Q: What does r2SCAN meta-GGA give for Fe$_{2}$Ni$_{7}$ [P$\bar{3}$1m]?
A: The total magnetic moment per atom is 1.19 μ_B/atom.

Task: estimate the r2SCAN meta-GGA result for CaAgAsS$_{3}$ [P2$_{1}$3].
Answer: total magnetic moment per atom 0.00 μ_B/atom

Task: estimate the r2SCAN meta-GGA result for TiV$_{2}$W [Fm$\bar{3}$m].
Answer: total magnetic moment per atom 0.69 μ_B/atom

Task: estimate the r2SCAN meta-GGA result for Hg$_{2}$InGa$_{2}$AlS$_{8}$ [C2].
Answer: total magnetic moment per atom 0.00 μ_B/atom

Task: estimate the r2SCAN meta-GGA result for Ni2Si3Tb [I4/mmm, no. 139] (remark: 4f moments left out; the magnetic order is undecided).
Answer: total magnetic moment per atom 0.07 μ_B/atom

Q: What does r2SCAN+rVV10 give for K$_{3}$NaIr$_{8}$Zn$_{4}$Ge$_{8}$ [P4mm]?
A: The total magnetic moment per atom is 0.00 μ_B/atom.

Task: estimate the r2SCAN meta-GGA result for CuMo$_{2}$N$_{3}$ [P$\bar{6}$m2].
Answer: total magnetic moment per atom 0.00 μ_B/atom

Task: estimate the r2SCAN meta-GGA result for Ti$_{2}$MnCu$_{2}$Zn$_{2}$ [I4/mmm] (remark: the magnetic order is undecided).
Answer: total magnetic moment per atom 0.00 μ_B/atom

Q: What does r2SCAN meta-GGA give for Y-123 (yttrium barium copper oxide)?
A: The total magnetic moment per atom is 0.00 μ_B/atom.

Task: estimate the r2SCAN meta-GGA result for Ti$_{2}$AlC MAX phase [P6$_{3}$/mmc].
Answer: total magnetic moment per atom 0.00 μ_B/atom

Task: estimate the r2SCAN meta-GGA result for ReCoOs2 [Pmmn].
Answer: total magnetic moment per atom 0.00 μ_B/atom

Q: What does GGA-PBEsol give for Pd$_{4}$Zn$_{3}$Si [P4/mmm]?
A: The total magnetic moment per atom is 0.00 μ_B/atom.

Q: What does r2SCAN meta-GGA give for AgTa$_{4}$S$_{8}$ [P6$_{3}$mc] (remark: the magnetic order is undecided)?
A: The total magnetic moment per atom is 0.00 μ_B/atom.

Task: estimate the r2SCAN meta-GGA result for InAl(PO$_{4}$)$_{2}$ [C2/m].
Answer: total magnetic moment per atom 0.00 μ_B/atom

Q: What does r2SCAN meta-GGA give for HgB4O7 [Pmn21]?
A: The total magnetic moment per atom is 0.00 μ_B/atom.

Q: What does HSE06 hybrid DFT give for Sr$_{3}$Lu(BO$_{3}$)$_{3}$ [Cmc2$_{1}$]?
A: The total magnetic moment per atom is 0.00 μ_B/atom.

Q: What does r2SCAN meta-GGA give for La$_{3}$Y$_{2}$Hf$_{5}$N$_{10}$ [C2/m]?
A: The total magnetic moment per atom is 0.00 μ_B/atom.

Task: estimate the HSE06 hybrid DFT result for Bi2W2O9 [Pbcn].
Answer: total magnetic moment per atom 0.00 μ_B/atom

Task: estimate the r2SCAN+rVV10 result for Rb$_{4}$BP$_{2}$ [R$\bar{3}$m] (remark: the magnetic order is undecided).
Answer: total magnetic moment per atom 0.13 μ_B/atom

Task: estimate the HSE06+D3 result for CuHgTeI [Pmma].
Answer: total magnetic moment per atom 0.00 μ_B/atom

Task: estimate the r2SCAN meta-GGA result for GdCd$_{11}$AsO$_{8}$S$_{3}$ [P1] (remark: the magnetic order is undecided).
Answer: total magnetic moment per atom 0.29 μ_B/atom

Q: What does r2SCAN meta-GGA give for Na$_{14}$Tl [P4$_{2}$/mnm]?
A: The total magnetic moment per atom is 0.00 μ_B/atom.

Q: What does r2SCAN+rVV10 give for NH$_{4}$Rb$_{4}$Mn$_{2}$Cl$_{9}$ [I$\bar{4}$m2]?
A: The total magnetic moment per atom is 0.00 μ_B/atom.

Task: estimate the r2SCAN meta-GGA result for CsAg2VSe3S [P1].
Answer: total magnetic moment per atom 0.00 μ_B/atom

Q: What does r2SCAN meta-GGA give for Sc$_{7}$GaN$_{7}$ [P4/mmm] (remark: the magnetic order is undecided)?
A: The total magnetic moment per atom is 0.02 μ_B/atom.

Task: estimate the r2SCAN+U result for Li$_{11}$Ti$_{6}$O$_{18}$ [P2$_{1}$/m] (remark: the magnetic order is undecided).
Answer: total magnetic moment per atom 0.02 μ_B/atom

Task: estimate the r2SCAN meta-GGA result for HgTi3S4 [P2].
Answer: total magnetic moment per atom 0.04 μ_B/atom

Q: What does r2SCAN+rVV10 give for lanthanum(III) telluride [Fddd]?
A: The total magnetic moment per atom is 0.00 μ_B/atom.

Task: estimate the r2SCAN+rVV10 result for LiSc$_{6}$RhBr$_{12}$ [R$\bar{3}$].
Answer: total magnetic moment per atom 0.00 μ_B/atom

Q: What does r2SCAN+rVV10 give for Li4CdZnIn4Se4S6 [Pmc21]?
A: The total magnetic moment per atom is 0.00 μ_B/atom.

Task: estimate the GGA-PBEsol result for ZnHfTe [P4/nmm].
Answer: total magnetic moment per atom 0.00 μ_B/atom

Task: estimate the r2SCAN meta-GGA result for CoAlO$_{2}$ [R$\bar{3}$m] (remark: the magnetic order is undecided).
Answer: total magnetic moment per atom 0.50 μ_B/atom